DFT results

Ba4Ag2O (P21/m), neutral missing Ag atom (V_Ag) (site 1 of 2), supercell of 28 atoms by HSE06 → density of states within about 0.4 eV of the Fermi level 0.585 states/eV per atom
HoCu2In (Fm-3m), substitutional Mn impurity at the Cu site (Mn_Cu), sublattice concentration 1/16 by PBEsol (remark: doubtful: the cells may be in different spin or electronic states, so their differences needn't come from the stated change) → density of states within about 0.4 eV of the Fermi level 1.504 states/eV per atom, spin polarisation near the Fermi level -70.65 %
Ti3Ir2Ge3 (P-62m), neutral missing Ge atom (V_Ge), supercell of 24 atoms by vdW-DF2 (remark: doubtful: the average over energy may be far from the value at the Fermi level itself, and can even change the other way) → density of states within about 0.4 eV of the Fermi level 0.782 states/eV per atom
TiMo3S7Se (Pm), neutral S-on-Mo antisite defect (S_Mo) (next to 5 S and 1 Se), supercell of 24 atoms by HSEsol → density of states within about 0.4 eV of the Fermi level 0.237 states/eV per atom
Nb16ZrV (C2/m) by PBEsol → density of states within about 0.4 eV of the Fermi level 1.432 states/eV per atom, energy of mixing from Nb8V and Nb8Zr in the I4/mmm structure 11.38 meV/atom
MoRh6Ge (P4/mmm) by optB86b-vdW → density of states within about 0.4 eV of the Fermi level 0.720 states/eV per atom
Nb6O (C2/m), neutral Nb vacancy (site 1 of 2), 28-atom cell by PBEsol → density of states within about 0.4 eV of the Fermi level 0.857 states/eV per atom
Y2PTe (R-3m), As substituting for P, 25% As by LDA → density of states within about 0.4 eV of the Fermi level 0.339 states/eV per atom
Pt2Cu2Al (R-3m) by HSE06 → density of states within about 0.4 eV of the Fermi level 0.425 states/eV per atom
Ti2Sn (P63/mmc), substitutional Be impurity at the Sn site (Be_Sn), sublattice concentration 1/12 by HSE06 (remark: doubtful: the average over energy may be far from the value at the Fermi level itself, and can even change the other way) → density of states within about 0.4 eV of the Fermi level 0.478 states/eV per atom
A15 V3Si (Pm-3n), Mg substituting for Si, 1 in 8 by optPBE-vdW → density of states within about 0.4 eV of the Fermi level 1.289 states/eV per atom
Ni6Zn2Ge (P-62m), neutral Ge-on-Ni antisite (12-fold site), 27-atom cell by LDA → density of states within about 0.4 eV of the Fermi level 0.790 states/eV per atom
Ti3Sn6S6P2Se10 (Cm), middle dopant–dopant configuration by MS0 → density of states within about 0.4 eV of the Fermi level 0.351 states/eV per atom
YScAsSe (R3m) by r2SCAN → density of states within about 0.4 eV of the Fermi level 0.459 states/eV per atom
V5S8 (C2/m), substitutional Cu impurity at the S site (Cu_S) (site 2 of 3), sublattice concentration 1/16 by PBEsol (remark: doubtful: the moment doesn't fit the electron count, so bands are partly filled on this k-mesh) → density of states within about 0.4 eV of the Fermi level 0.641 states/eV per atom, spin polarisation near the Fermi level 14.16 %, net spin moment of the cell 2.443 μB, largest spin moment on one atom 1.311 μB
D022 TaAl3, substitutional Ti impurity at the Al site (Ti_Al) (site 1 of 2), with 6.67% titanium by r2SCAN+SOC → density of states within about 0.4 eV of the Fermi level 0.247 states/eV per atom
CaAg6Al6 (C2/m), substitutional Cd impurity at the Ag site (Cd_Ag) (site 3 of 3), sublattice concentration 1/12 by LDA → density of states within about 0.4 eV of the Fermi level 0.300 states/eV per atom
Ta4WSe10, sheet by HSE06 → density of states within about 0.4 eV of the Fermi level 0.285 states/eV per atom
ZrFeCoIn (F-43m) by optB88-vdW (remark: doubtful: the average over energy may be far from the value at the Fermi level itself, and can even change the other way) → density of states within about 0.4 eV of the Fermi level 0.635 states/eV per atom
Nb4InGaB2 (P-6m2), substitutional Cd impurity at the In site (Cd_In), sublattice concentration 1/4 by HSE06 → density of states within about 0.4 eV of the Fermi level 0.253 states/eV per atom
IrPd3In4 (P4/mmm), neutral In vacancy (next to 6 In and 8 Pd), 32-atom cell by HSE06 → density of states within about 0.4 eV of the Fermi level 0.280 states/eV per atom
VW2GeSi5 (I4mm) by OFR2 → density of states within about 0.4 eV of the Fermi level 0.259 states/eV per atom
Y2CuSe (R-3m) by HSE12s → density of states within about 0.4 eV of the Fermi level 0.633 states/eV per atom
DyNi4Cd (F-43m), substitutional Y impurity at the Dy site (Y_Dy), sublattice concentration 1/4 by HSE06 (remark: not the ground state) → density of states within about 0.4 eV of the Fermi level 0.350 states/eV per atom, spin polarisation near the Fermi level -14.74 %, net spin moment of the cell 19.82 μB, largest spin moment on one atom 4.909 μB
TiTa2V3C3 (P3m1), substitutional Fe impurity at the vanadium site (Fe_V) (site 1 of 3), sublattice concentration 1/12 by HSE06 → density of states within about 0.4 eV of the Fermi level 0.325 states/eV per atom
NbPt3 (I4/mmm) by HSEsol → density of states within about 0.4 eV of the Fermi level 0.370 states/eV per atom
Cs4Mg2Pb2As3P (Fmm2) by PBEsol → density of states within about 0.4 eV of the Fermi level 0.221 states/eV per atom, energy of mixing from Cs2MgPbP2 and Cs2MgPbAs2 in the P-4m2 structure 0.149 meV/atom
K3ZnF6 (I4/m) by HSE06 → density of states within about 0.4 eV of the Fermi level 0.467 states/eV per atom
TaNi6Zn (P4/mmm), neutral Ni vacancy (next to 8 Ni, 2 Ta and 2 Zn), 32-atom cell by r2SCAN+rVV10 → density of states within about 0.4 eV of the Fermi level 0.749 states/eV per atom
Nb, substitutional Ba atom (Ba_Nb), with 3.12% barium by r2SCAN → density of states within about 0.4 eV of the Fermi level 1.308 states/eV per atom
Ru3RhAl4 (I4/mmm), neutral Al-on-Ru antisite defect (Al_Ru) (site 1 of 2), supercell of 40 atoms by r2SCAN → density of states within about 0.4 eV of the Fermi level 0.474 states/eV per atom
Nb2Mn3Pt (R-3m), neutral Mn-on-Nb antisite defect (Mn_Nb), supercell of 24 atoms by HSE06 → density of states within about 0.4 eV of the Fermi level 0.530 states/eV per atom, spin polarisation near the Fermi level 0.82 %, net spin moment of the cell 36.67 μB, largest spin moment on one atom 4.046 μB